Calculations on grattarolaite (Fe3PO7) in R3m with LDA (remark: not the ground state) yield a calculated VBM–CBM gap of 0.43 eV.
With PBEsol, we obtain for monoclinic CdHg2S3 in Cm (-1% biaxial strain in the (100) plane) a calculated VBM–CBM gap of 0.00 eV.
With GW (G0W0@PBE), we obtain for trigonal InAl2P3 in P3m1 a calculated VBM–CBM gap of 1.87 eV.
With PBEsol, we obtain for B1 ZnO a calculated VBM–CBM gap of 0.81 eV. Measurements on ZnO (phase not stated) find a band gap of 3.44 eV (direct, extrapolated to 0 K).
With HSE06@PBE, we obtain for SnGeSSe in Pmc21 (+2% biaxial strain in the (001) plane, other dimensions held) a calculated VBM–CBM gap of 1.24 eV.
With PBEsol, we obtain for orthorhombic ordered Sc0.5In0.5N in Pmn21 (+0.8% uniaxial strain along [001]) a calculated VBM–CBM gap of 1.49 eV.
Calculations on wurtzite CdS in P63mc (+3% biaxial strain in the (0001) plane) with LDA yield a calculated VBM–CBM gap of 1.11 eV. Measurements on unstrained CdS (wurtzite, P63mc) find a band gap of 2.41 eV (300 K).
Calculations on rhombohedral Cd2BiBr in R-3m (at 2 GPa) with LDA+SOC yield a calculated VBM–CBM gap of 0.00 eV.
Calculations on tetragonal MnPd6Ni5 in P4/mmm with vdW-DF-cx yield a calculated VBM–CBM gap of 0.00 eV.
With PBE0@PBE, we obtain for orthorhombic Sn2SiGeO8 in Immm (+1% biaxial strain in the (001) plane) a calculated VBM–CBM gap of 3.33 eV.
Calculations on cubic ordered HgSe0.75S0.25 in P-43m with HSE06 yield a calculated VBM–CBM gap of 0.00 eV.
Calculations on monoclinic ordered Hf0.25Zr0.75O2 in Pm (+1.2% biaxial strain in the (001) plane) with HSE06@PBE yield a calculated VBM–CBM gap of 6.24 eV.
Calculations on Ti2CO2 in I-4m2 (at 12 GPa) with PBEsol yield a calculated VBM–CBM gap of 0.52 eV.
Calculations on cubic Na6Se2O8FCl in Fm-3m (on the lattice of Na6S2O8FCl) with PBEsol yield a calculated VBM–CBM gap of 4.13 eV.
With PBE, we obtain for orthorhombic K2PdO2 in Immm a calculated VBM–CBM gap of 1.17 eV.
Calculations on orthorhombic TiTaO4 in Pmn21 (+1% biaxial strain in the (100) plane) with LAK yield a calculated VBM–CBM gap of 0.00 eV.
Calculations on chalcopyrite AgInSe2 in I-42d (+2% biaxial strain in the (001) plane, other dimensions held) with PBE yield a calculated VBM–CBM gap of 0.00 eV. Measurements on unstrained AgInSe2 (I-42d) find a band gap of 1.18 eV.
With LDA, we obtain for trigonal Ga2S2Se in P-3m1 (at 4 GPa) a calculated VBM–CBM gap of 0.00 eV.
Calculations on hexagonal ordered W0.5Mo0.5Te2 in P-6m2 (at 4 GPa) with GW (G0W0@PBEsol) yield a calculated VBM–CBM gap of 0.76 eV.
Calculations on trigonal VHfTaS6 in P3m1 (on the lattice of VHfTaSe6) with LDA yield a calculated VBM–CBM gap of 0.00 eV.
Calculations on orthorhombic WNb2ReS8 in Pmm2 (-3% biaxial strain in the (001) plane) with GFN1-xTB (tight binding) (remark: doubtful: it relaxed to a cell whose proportions differ from the given one's by over 8%) yield a calculated VBM–CBM gap of 0.00 eV.
Calculations on tetragonal ZrS2 in P42/nmc with HSE06 yield a calculated VBM–CBM gap of 1.59 eV. In the lab, ZrS2 (C6, P-3m1) shows a band gap of 1.68 eV (indirect).
Calculations on HfPt2Se6 in P-3m1 (+0.5% uniaxial strain along [1-100]) with rSCAN yield a calculated VBM–CBM gap of 0.00 eV.
Calculations on orthorhombic CHf2O6 in C222 with HSE06@PBE yield a calculated VBM–CBM gap of 6.07 eV.